DFT-r2SCAN predicts that the (001) surface plane of Ir2Ni8Ge [#12] has a surface energy σ of 2.18 J m-2.

DFT-r2SCAN gives the (110) surface plane of PtNb2 [#136] a surface energy σ of 2.47 J m-2.

r²SCAN+rVV10 gives the (110) surface of tetragonal WSi2 [I4/mmm] a surface energy σ of 2.74 J m-2.

DFT-r2SCAN predicts that the (210) surface plane of ZrSb [#198] has a surface energy σ of 1.24 J m-2.

r²SCAN+D4 gives the (001) surface of Th2CI3 [C2/m] a surface energy σ of 0.15 J m-2.

DFT-r2SCAN predicts that the (112) surface plane of IrMo3Ta4 [#47] has a surface energy σ of 2.90 J m-2.

DFT-PBEsol gives the (10-11) surface plane of Zr5C3As2 [#166] a surface energy σ of 1.99 J m-2.

DFT-r2SCAN gives the (100) surface plane of linzhiite (FeSi2) a surface energy σ of 1.94 J m-2.

DFT-r2SCAN predicts that the (100) surface plane of Pd5CuS8 [#216] has a surface energy σ of 0.64 J m-2.

r²SCAN+rVV10 gives the (111) surface plane of AuCuSc2 [#123] a surface energy σ of 1.49 J m-2.

DFT-r2SCAN gives the (114) surface plane of In8MgCu7Te16 [#82] a surface energy σ of 0.31 J m-2.

DFT-PBEsol gives the (001) surface of CrB-type HfAl [Cmcm] a surface energy σ of 1.93 J m-2.

DFT-r2SCAN predicts that the (-122) surface plane of AlMo2Ge3 [#1] has a surface energy σ of 1.70 J m-2.

r²SCAN+rVV10 predicts that the (111) surface plane of PbCs2Te3 [#12] (remark: perhaps lowered by a distortion) has a surface energy σ of 0.26 J m-2.

DFT-r2SCAN gives the (101) surface of SrV2O5 [Pmmn] a surface energy σ of 0.83 J m-2.

r²SCAN+rVV10 predicts that the (301) surface plane of InBiTe [#62] (remark: perhaps lowered by a distortion) has a surface energy σ of 0.49 J m-2.